crystal, symmetry, theory, V/N [Å³ per atom]
NiCuSn3, P3m1, BLYP, 22.7